Computed values

NaNiIrF6 (P-31c) by r²SCAN+U -> electron mass (in the ab plane) 3.6 m_e, electron mass (along c) 4.0 m_e
La5MgGa4 (P4/mmm, No. 123) by DFT (r2SCAN) -> wavelength (dip in reflectance) 630 nm, reflectance (dip in reflectance) 59 %